An In atom (neighbours O at 2.16, 2.18, 2.19 and 2.33 Å; H at 1.73 Å; nearest metal In at 3.16 Å; 1.73 Å from the defect) at interstitial H (charge -1; as H on metal; nearest metals In at 1.7 Å, Ga at 3.1 Å, Ga at 3.5 Å, Zn at 3.7 Å and Ga at 3.7 Å) in a-InGaZnO4 (low density, 5.24 g/cc) was studied in DFT-r2SCAN (remark: such values missed their lab check, which had only other elements; a learned potential made the glass; usually not the lowest form at this charge; the sign means little, as η is near 1), where its ¹¹⁵In NMR quadrupolar coupling parameter C_Q equals -454 MHz and its EFG asymmetry parameter η equals 0.98.

Within LAK on r2SCAN geometries, an In atom (bonded to 6 O at 2.06 to 2.44 Å) in amorphous mixed oxide of indium, gallium and zinc in the atomic proportions 4:2:3 (defect-free, quenched sample 5) (remark: such values missed their lab check, which had only other elements; a learned potential made the glass; the sign means little, as η is near 1) is found to have a ¹¹⁵In NMR quadrupolar coupling parameter C_Q of -312 MHz.

Within LAK on r2SCAN geometries, an In atom (bonded to 5 O at 2.00 to 2.56 Å) in amorphous mixed oxide of indium, gallium and zinc in the atomic proportions 2:1:1 (defect-free, quenched sample 1) (remark: such values missed their lab check, which had only other elements; a learned potential made the glass) is found to have a ¹¹⁵In NMR quadrupolar coupling parameter C_Q of -155 MHz.

Within LAK on r2SCAN geometries, an In atom (bonded to 6 O; 3.46 Å from the defect) at interstitial H (charge -1; as a hydroxyl; nearest metals Ga at 2.4 Å, Ga at 2.5 Å, In at 2.7 Å, Ga at 2.8 Å and In at 3.0 Å) in amorphous ternary oxide containing indium and gallium in a mole ratio of 3 to 1 (remark: such values missed their lab check, which had only other elements; a learned potential made the glass; it may ionize in a larger cell; metals trap two of the electrons, and in HSE06 such forms are almost never as stable as charge +1; includes a lasting rearrangement of the glass) is found to have a ¹¹⁵In NMR quadrupolar coupling parameter C_Q of 117 MHz.